{"compound": "B4 zinc monoxide", "system": "Zn vacancy (V_Zn), total magnetization (μB): 2 for q = 0, 1 for q = -1", "method": "hybrid DFT (HSE06)", "remark": "the carrier changes its orbital on the way; from an extrapolated curve; such barriers missed their lab check, and real ones can be far lower", "classical hole trapping barrier from configuration-coordinate potential energy curves, defect charge -1 before capture [eV]": 0.04}
{"compound": "c-diindium trioxide", "system": "pair made of Si on the In site and the O self-interstitial (Si_In–O_i), q = +1, 6-fold coordinated In site, host In–O bond lengths 2.13–2.23 Å", "method": "DFT (r2SCAN)", "remark": "such values missed their lab check", "initial-state O 1s core-level binding energy shift relative to the pristine crystal for an atom 0.9 Å from the defect center [eV]": 2.15, "initial-state O 1s core-level binding energy shift relative to the pristine crystal for an atom 1.9 Å from the defect center [eV]": 0.37, "initial-state O 1s core-level binding energy shift relative to the pristine crystal for an atom 2.0 Å from the defect center [eV]": 0.59, "initial-state O 1s core-level binding energy shift relative to the pristine crystal for an atom 2.1 Å from the defect center [eV]": 2.39, "initial-state O 1s core-level binding energy shift relative to the pristine crystal for an atom 2.2 Å from the defect center [eV]": 0.72, "O 1s binding energy shift from the defect-free crystal in the initial-state approximation, for one atom 2.5 Å from the defect centre (lower value of 2 site types at this distance) [eV]": -0.21}
{"compound": "amorphous In-Zn-O with In:Zn = 1:3", "system": "In atom (bonded to 6 O; 3.65 Å from the defect) at an O vacancy holding one H (charge -1; as H on metal; the missing O was bonded to 2 In and 2 Zn; nearest metals Zn at 1.8 Å, In at 2.0 Å, In at 2.3 Å, Zn at 2.4 Å and Zn at 3.3 Å)", "method": "HSE06 on r2SCAN geometries", "remark": "such values missed their lab check, which had only other elements; a learned potential made the glass; it may ionize in a larger cell; metals trap two of the electrons, and in HSE06 such forms are almost never as stable as charge +1", "C_Q (e²qQ/h) of ¹¹⁵In [MHz]": 117}
{"compound": "cubic indium monophosphide", "space_group": "F-43m", "system": "C on the In site (C_In), uncharged, unpaired electrons: 1, C shifted off its ideal site, 1E20 defects per cm³", "method": "r2SCAN + T-matrix and Boltzmann transport", "remark": "this method missed its lab check; leaves out scattering by the defect's spin or reorientation", "LTC at room temperature with the defect modelled solely by its mass difference ΔM [W/mK]": 33.5, "lattice thermal conductivity at room temperature with defect scattering from force-constant changes only [W/mK]": 22.0}